* GaN, iron dopant on a gallium site complexed with a magnesium dopant on a gallium site, charge -1, Cs symmetry, local vibrational mode: the 3rd highest of 3, in a phonon gap: DFT-r2SCAN mode kinetic energy fraction on the defect Mg 0.36, fraction of the mode's kinetic energy on a nearby Ga atom (largest contribution among 3 such atoms) 0.10, mode kinetic energy fraction on the 2nd-largest contributor of 3 nearby Ga atoms 0.09, modal KE fraction (nearby Ga, 3rd highest value of 3) 0.08, mode KE fraction on one nearby Fe 0.05, fractional contribution to the kinetic energy of the mode from one nitrogen atom located 2.04 Å from the defect magnesium 0.03